Simulation summary

hexagonal SrHOI [P63mc, #186] by r2SCAN+D4 -> hole mass (harmonic mean over directions) 0.879 m_e
orthorhombic Si3C [Imm2, #44] by vdW-DF3-opt2 -> density of states within about 0.2 eV of the Fermi level 0.134 states/eV per atom
triclinic Ta2BiInO8 [P-1, #2], (001)-plane biaxial strain: +1.6%, cell clamped out of plane by MACE-MPA-0 (machine-learned potential) -> lowest optical phonon at the zone centre (negative if imaginary) 46.96 cm⁻¹
monoclinic Ga4In2N4SbAs [C2, #5] by DFT (LDA) -> theoretical band gap 0.00 eV
tetragonal CuAg2Mo [I4/mmm, #139] by DFT-PBEsol -> bulk modulus 170 GPa
Pb2CdSTe2 [P-3m1] by DFT-r2SCAN -> mean electron effective mass 0.20 m_e
B33 TiNi [Cmcm, #63], (001)-plane biaxial strain: -1.5%, cell clamped out of plane by HSEsol -> lowest optical phonon at the zone centre (negative if imaginary) 172.4 cm⁻¹
orthorhombic GaTi3C [Cmcm, #63], ε_[001] = -1.6%, uniaxial by DFT-HSE06 -> volume 13.8 Å³/atom
monoclinic Ga2InAs2Sb [Cm, #8] by MACE-MPA-0 (machine-learned potential) -> bulk modulus 48 GPa
monoclinic HgMn2MgTe4 [Pm, #6] by BLYP (remark: not the ground state) -> net magnetic moment 1.25 μB/atom
hexagonal In3RhIrTi3 [P-6, #174] by DFT (LDA) -> theoretical band gap 0.00 eV
Ta2Mo2Se5Te3 [P3m1] by r2SCAN+rVV10 -> density of states within about 0.4 eV of the Fermi level 0.284 states/eV per atom, spin polarisation near the Fermi level -2.38 %, largest spin moment on one atom 0.419 μB
tetragonal ZnCaSrN2 [I4mm, #107] by DFT-PBEsol -> volume 17.3 Å³/atom
rhombohedral GaB3N3As [R3m, #160] by HISS+SOC (remark: doubtful) -> theoretical band gap 0.26 eV
GaAl3P3Sb [P3m1] by GFN1-xTB (tight binding) -> volume 22.5 Å³/atom
Al2BiSbTe4 [P2/m], at 3 GPa by DFT-PBEsol -> density of states within about 0.2 eV of the Fermi level 0.427 states/eV per atom